DFT results

| crystal | space group | case | method | remark | net spin moment [Bohr magnetons per atom] |
|---|---|---|---|---|---|
| Fe | - | film with its surfaces parallel to the (0001) planes, thickness ~8 Å, In replacing the outermost Fe atoms | DFT (r2SCAN) | - | 1.28 |
| Heusler TiCo2Sn(110) surface | Fm-3m, No. 225 | 4.2 Å thick | DFT-PBEsol | - | 0.00 |
| NaLiNiO2 | P3m1, No. 156 | - | TASK | - | 0.40 |
| MnFe2Pt | I4/mmm, No. 139 | - | hybrid DFT (HSE06) | not the ground state | 2.58 |